First-principles data

InGaAl₂P₄ (P3m1, no. 156), +3% biaxial strain parallel to (0001); PBE0; calculated electronic band gap: 2.25 eV
B2 IrAl (Pm-3m), -3% uniaxial strain along [111], other dimensions held; MACE-MPA-0 (machine-learned potential); elastic strain energy: 19.26 meV per atom; stress along the uniaxial loading direction (positive for tension): -16.05 GPa
AlSe (C2/m, no. 12); rev-vdW-DF2 (remark: without LO-TO splitting); highest-frequency Γ mode without LO–TO splitting: 448 1/cm
Cu6InBi (Pmm2); PET-MAD-S 1.6 (machine-learned potential); compression modulus: 97 GPa
Ba2F2ClI (P4mm), -0.5% uniaxial strain along [110]; DFT-LDA; calculated electronic band gap: 4.51 eV
anatase (TiO₂), -2% biaxial strain parallel to (001); PBEsol+D3(BJ); elastic strain energy: 8.065 meV per atom; mean in-plane normal stress in the tension-positive convention: -5.631 GPa
AuIn₂Sn₂ (Aea2, no. 41); DFT (PBEsol) (remark: doubtful); DOS within ~0.2 eV of EF: 0.419 states/eV per atom
B₃N₂P (Cm, no. 8), ε_[010] = -2.4%, uniaxial; DFT-LDA (remark: doubtful); harmonic mean of the directional hole effective masses: 0.370 m₀
beta-SnS (Cmcm, no. 63); HSE06@PBE; calculated electronic band gap: 0.64 eV [observed: SnS (α, herzenbergite): band gap 1.1 eV (bulk)]
CoAgGa2 (Amm2); DFT (PBE); V/N: 17.1 Å³ per atom
Hf₃TiO₈ (I4̄2m, no. 121), pressure: 12 GPa; PET-OMAD-S+D3(BJ) (machine-learned potential); V/N: 10.0 Å³ per atom
B20 FeSi, ε_[111] = -0.8%, uniaxial; r2SCAN meta-GGA; elastic strain energy: 0.962 meV per atom; stress along the uniaxial loading direction (positive for tension): -3.529 GPa